Calculations on the (11-20) face of GaAl2Sb3 in P3m1 (4.4 Å thin film) with PBE0@PBE yield a theoretical bandgap energy of 2.56 eV.
With HSE06@PBE, we obtain for InGaAlAs3 in P3m1 a theoretical bandgap energy of 0.89 eV.
With HSE06, we obtain for Ba substituting for K in KPd2O3 in R-3m (1 in 8) a theoretical E_gap (HOMO-LUMO) of 1.135 eV, a total spin moment per cell of 1 μ_B and a largest single-site spin moment (m_max) of 0.571 μ_B.
With PBE, we obtain for GeSiN2O in Cm an atomic volume of 13.1 Å³/atom.
With PBEsol, we obtain for the (010) face of Co2P in Pnma (5.2 Å thin film) a density of electronic states g(E) within roughly 0.2 eV on either side of the Fermi level of 1.328 states/eV per atom.
With PBE, we obtain for TlInGeCl3I3 in R3m a ΔHf of -0.65 eV per atom.
Calculations on gallium incorporated on the magnesium sublattice in KMgAs in P6_3mc (1 out of 8) with PBEsol yield a cell parameter a of 4.438 angstrom, a c-axis lattice parameter of 11.31 angstrom, a doped-site bond distance d_avg, averaged over the 3 nearest neighbours of 2.532 angstrom and a change in average atomic volume of -0.633 %.
Calculations on iron incorporated on the zinc sublattice (site 2 of 2) in Mg2CdZn2O5 in R3m (doped with 25% iron) with LAK (remark: doubtful: the moment doesn't fit the electron count, so bands are partly filled on this k-mesh) yield a theoretical largest energy gap near the Fermi level of 0.760 eV and a theoretical E_gap (HOMO-LUMO) of 0.000 eV.